Simulation summary

Compound	Symmetry	System	Functional	Remark	Result
Sc5Se4S	I4/m	-	r²SCAN	-	lattice constant a 8.588 Å; lattice constant c 5.400 Å
Hf3NbN4	R-3m	(11-20) surface, d_slab = 7.9 Å	GGA-PBEsol	-	work function 3.64 eV
MnFe6CoB4	Cmm2	-	WC	-	density of states within about 0.4 eV of the Fermi level 0.799 states/eV per atom; spin polarisation near the Fermi level -17.33 %; largest spin moment on one atom 2.112 μB
AuBi	Fm-3m	(110) surface, 18.6 Å film	HISS+SOC	-	calculated band gap 0.00 eV
Ba2Ag2SeTeF2	P4mm	substitutional S impurity at the Te site (S_Te), sublattice concentration 1/4	r²SCAN	-	lattice constant a 4.420 Å; lattice constant c 9.541 Å; mean distance from the doped site to its 4 nearest neighbours 2.718 Å; change in volume per atom -2.057 %
TiNbZn2	P4/mmm	neutral N at an interstitial site (N_i), supercell of 32 atoms	HSEsol	-	density of states within about 0.4 eV of the Fermi level 0.440 states/eV per atom
Y2IrSi	Amm2	(010) surface, d_slab = 4.1 Å	r²SCAN	-	surface energy 1.39 J/m2
BaMg2S3	Immm	neutral Mg vacancy, 30-atom cell, from the pure elements	r²SCAN	-	formation energy 5.87 eV
Ca2Pt3NiSi4	P-4m2	-	TASK	-	density of states within about 0.4 eV of the Fermi level 0.410 states/eV per atom
Ti2RhC	R-3m	(11-20) surface, d_slab = 5.9 Å	AM05	-	work function 3.08 eV
PtTa2S4Se2	C2/m	2D sheet, 2 monolayers	HSE06+D3(BJ)	-	density of states within about 0.2 eV of the Fermi level 0.115 states/eV per atom
SrPuO4	R-3m	substitutional Ta impurity at the Pu site (Ta_Pu), x_Ta = 14.3%	GGA-PBEsol	-	net spin moment of the cell 11 μB; largest spin moment on one atom 2.114 μB
Ga5Al7	C2/m	neutral vacancy on the Al sublattice (V_Al) (next to 8 Al and 4 Ga), supercell of 36 atoms	GGA-PBEsol	-	density of states within about 0.4 eV of the Fermi level 0.381 states/eV per atom
Ti2PdN	R-3m	(11-20) surface, d_slab = 8.8 Å	r2SCAN+D3(BJ)	-	surface energy 2.60 J/m2
La2ZnVO6	R-3	(11-20) surface, d_slab = 11.1 Å	HSE12	doubtful: this k-mesh is coarse for a metal	electron affinity 3.01 eV
Sr2MgPt2Sn3	Cm	-	GGA-PBEsol	-	density of states within about 0.2 eV of the Fermi level 0.398 states/eV per atom; shear modulus (Hill average) 33.34 GPa; Young's modulus (Hill average) 84.45 GPa; Poisson's ratio (Hill average) 0.267; longitudinal speed of sound in a polycrystal 3.567 km/s; transverse speed of sound in a polycrystal 2.012 km/s
rubidium uranate	I4/mmm	(100) surface, d_slab = 8.7 Å	HSE	-	calculated smallest direct gap 3.394 eV
barium hexafluoronickelate(IV)	R-3m	(11-20) surface, d_slab = 11.0 Å	SevenNet-0+D3(BJ) (machine-learned potential)	-	surface energy 0.28 J/m2
Sr3Ni4Sb4	I-42m	substitutional Ca impurity at the Sr site (Ca_Sr), sublattice concentration 1/9	GGA-PBEsol	-	density of states within about 0.4 eV of the Fermi level 0.661 states/eV per atom
CaAgBi	Cmc21	neutral Cu at an interstitial site (Cu_i), 24-atom cell, chemical potentials of the pure elements	PET-OMAD-S (machine-learned potential)	-	formation energy 1.01 eV
YNiAl2	Cmcm	-	vdW-DF3-opt2	-	density of states within about 0.4 eV of the Fermi level 0.473 states/eV per atom
MgRu2Sn2	P4/mbm	(100) surface, d_slab = 11.2 Å	optB88-vdW	-	density of states within about 0.2 eV of the Fermi level 0.713 states/eV per atom
ScPdP	Pnma	(001) surface, 14.9 Å film	BLYP	doubtful: it includes the strain energy of another functional's geometry	surface energy 1.28 J/m2
Cr8Ru5	R-3m	(10-11) surface, d_slab = 3.9 Å	r²SCAN	-	mean distance to the nearest neighbour 2.289 Å; distance between the film's outermost nuclei 2.944 Å; shortest distance between two atoms 2.211 Å
BaIrRhCu	R3m	(11-20) surface, d_slab = 4.3 Å	r²SCAN	-	work function 3.88 eV
Nb2Ir2GaSb	I-42d	-	HSE	-	hole mass (harmonic mean over directions) 0.421 m_e
Ta2Sn3S7Se3	Cm	-	r2SCAN+D3(BJ)	-	density 5.484 g/cm³; mean distance to the nearest neighbour 2.516 Å; lattice constant a 13.58 Å; lattice constant b 3.606 Å; lattice constant c 14.60 Å; β of the conventional cell 93.20 °
ScIn3N4	R3m	substitutional As impurity at the N site (As_N) (site 2 of 4), sublattice concentration 1/16	M08-SO	-	calculated widest gap near the Fermi level 2.476 eV; calculated gap between filled and empty levels 2.476 eV
Cd3Zn4S3Te4	R3m	substitutional P impurity at the S site (P_S) (site 2 of 3), sublattice concentration 1/9	GGA-PBEsol	doubtful: it relaxed to a cell whose proportions differ from the given one's by over 8%	substitution energy 1.59 eV
wurtzite gallium nitride	-	substitutional Cl impurity at the N site (Cl_N), x_Cl = 5.56%	r²SCAN	doubtful	net spin moment of the cell 0.182 μB; largest spin moment on one atom 0.007 μB
Rh3Ni	Pmmm	neutral Rh antisite on the Ni site (Rh_Ni), supercell of 32 atoms	SG4	-	density of states within about 0.4 eV of the Fermi level 1.552 states/eV per atom
magnesium sulfide	Pmmn	substitutional Bi impurity at the Mg site (Bi_Mg) (site 2 of 2), sublattice concentration 1/24	r2SCAN+D4	doubtful: the result may have an error that comes from the set-up or the analysis	largest spin moment on one atom 0.308 μB